DFT results

[HSE06-D3(BJ)//r2SCAN+rVV10] amorphous SiO2 slab carrying 4.1 F atoms per nm² of surface, etch step (*O)2SiF2 + HF(g) → (*O)SiF3 + *OH (HF breaking the Si-O back bond), at the Si that starts bonded to F at 1.56, F at 1.58, O at 1.60 and O at 1.61 Å, whose 1.61 Å bond breaks, 1.45 nm² cell (remark: not checked against measurements; one patch of a glass that a learned potential made; one site of one small amorphous model; the surface is metastable, as it has a lower form): binding energy of the reactant to the surface (negative if bound) = -0.21 eV, E_rxn (product minus isolated reactants) = -0.31 eV
[HSE06-D3(BJ)//r2SCAN+rVV10] Si(111), with one OH on each top Si atom, etch step (*Si)3Si(OH) + HF(g) → (*Si)3SiF + H2O(g) (HF replacing OH), 1.15 nm² cell (remark: not checked against measurements): initial-state adsorption energy E_ads (negative values indicate binding) = -0.73 eV, reaction energy from the separated reactants to the separated products = -0.27 eV, reaction energy to the adsorbed products, referenced to the separated reactants, excluding desorption = -0.51 eV, E_des of the gaseous product = 0.24 eV
[ωB97M-V//r2SCAN+rVV10] Si0.5Ge0.5(100)-(2×1), with one F on each dimer atom, etch step (*Ge)2(*SiF)GeF + HF(g) → (*Ge)(*SiF)GeF2 + *GeH (HF breaking the Ge-Ge back bond), 1.22 nm² cell (remark: not checked against measurements; one random arrangement of the alloy): initial-state adsorption energy E_ads (negative values indicate binding) = -0.56 eV, energy change from the separated reactants to the product = 0.10 eV
[HSE06-D3(BJ)//r2SCAN+rVV10] β-Si3N4(0001) with 6.0 NH2 and 6.0 NH per nm², reaction Hf-N-H* + Si2Cl6 → Hf-N-Si(SiCl3)Cl2* + HCl (next cycle's ligand exchange; following N-H* + HfCl4 → N-HfCl3* + HCl and then N-HfCl3* + NH3 → N-HfCl2(NH2)* + HCl and then N-HfCl2(NH2)* + NH3 → N-HfCl(NH2)2* + HCl and then N-HfCl(NH2)2* + NH3 → N-Hf(NH2)3* + HCl; the grafted Hf is bonded to one N and two NH2 of the surface; SiCl3 = trichlorosilyl), 1.50 nm² cell (remark: not checked against measurements): binding energy before reaction (negative if bound) = -1.98 eV, reaction energy from separated reactants to separated products = -0.74 eV, E(separated products, best site found) − E(separated reactants) = -1.44 eV
[RPBE//r2SCAN+rVV10] 4H-SiC(000-1) with bilayer-height steps and H termination away from the reaction site, reaction CH3Cl(g) → CH3* + Cl* (dissociative adsorption; CH3 goes to the C atom and Cl to the Si atom) at an atom of a step's edge and a top atom bonded to it (bare Si and bare C), 2.62 nm² cell (remark: not checked against measurements): binding energy before reaction (negative if bound) = 0.08 eV, energy change on going from the separated reactants to the product = -3.03 eV